Computed values

| Formula | Symmetry | Case | Method | Remark | E_f [eV atom⁻¹] | measured |
|---|---|---|---|---|---|---|
| Ca3Li3SbPAs | P-6, No. 174 | - | DFT (PBEsol) | - | -1.01 | - |
| WMoTe4 | P-6m2 | - | DFT (r2SCAN) | doubtful: it includes the strain energy of another functional's geometry | -0.21 | - |
| EuMn6Ga2Sn4 | P6/mmm, No. 191 | - | PBE+U | - | -0.07 | - |
| HfTaSiGe | Pmm2, No. 25 | - | PW91 | doubtful: it includes the strain energy of another functional's geometry | -0.26 | - |
| B5P3As2 | Imm2 | - | DFT (r2SCAN) | - | -0.33 | - |
| Zn3S2Se | P3m1, No. 156 | - | MACE-MPA-0 (machine-learned potential) | - | -0.77 | - |
| Cs2AgAsBr6 | P4/mmm, No. 123 | - | DFT (PBEsol) | - | -1.13 | - |
| WSeTe | - | 2D sheet | DFT (r2SCAN) | doubtful: it includes the strain energy of another functional's geometry | -0.34 | - |
| ScTaC2 | R-3m, No. 166 | - | DFT (r2SCAN) | doubtful: it includes the strain energy of another functional's geometry | -0.87 | - |
| GaAlN2 | P3m1, No. 156 | - | DFT (r2SCAN) | - | -1.14 | - |
| K2TeBr3I3 | R3m | - | PET-OMat-S (machine-learned potential) | - | -1.01 | - |
| AlTaO4 | Cmc21, No. 36 | - | DFT (PBE) | - | -2.70 | - |
| monoclinic ZrO2 | P21/c, No. 14 | - | DFT (PBE) | doubtful: it includes the strain energy of another functional's geometry | -3.49 | formation enthalpy = -261.5 kcal/mol (monoclinic, 298 K) |
| HfCo6Ge6 | P6/mmm, No. 191 | - | rev-vdW-DF2 | doubtful: it includes the strain energy of another functional's geometry | -0.33 | - |
| Cu2GePBi | P4mm, No. 99 | - | DFT (PBE) | - | 0.13 | - |
| MoFeGe | Pnma, No. 62 | - | DFT (PBE) | - | -0.06 | - |
| K2LiOs2O6 | R-3 | - | DFT (PBE) | - | -1.25 | - |
| InNaSe | P4/mmm | - | DFT (PBE) | - | -0.46 | - |
| InIO3 | P63, No. 173 | - | MACE-MPA-0 (machine-learned potential) | - | -0.55 | - |
| PtHg3Se3Te | P4/mmm, No. 123 | - | DFT (PBE) | doubtful: it includes the strain energy of another functional's geometry | 0.05 | - |
| CeGeO4 | I41/a, No. 88 | - | rSCAN | doubtful: it includes the strain energy of another functional's geometry | -2.78 | - |
| TaNbN2 | P-3m1, No. 164 | - | DFT (r2SCAN) | doubtful: it includes the strain energy of another functional's geometry | -1.30 | - |
| NiAs2 | C2/c, No. 15 | - | PET-OMat-S (machine-learned potential) | - | -0.12 | - |
| Li2PbHfSe4 | Pmm2, No. 25 | - | revPBE | doubtful: it includes the strain energy of another functional's geometry | -0.98 | - |